Crystal; Symmetry; Case; Theory; Remark; Isotropic ⁹¹Zr HFCC [MHz]
HfZrO4; Pc; La on Hf's site next to Ti on Hf's site, polar orthorhombic phase, Hf and Zr in alternate (001) planes, charge 0, spin 1/2, about C1 symmetry, nucleus: Zr with 7 O at 2.03 to 2.24 Å, 3.21 Å from the atom with the most spin; HSE06; "hardly checked against measurements for such a metal; a lower, rearranged state exists; the isotropic part is numerically unsure by about 3 MHz; the isotropic part lacks core polarization"; 3.47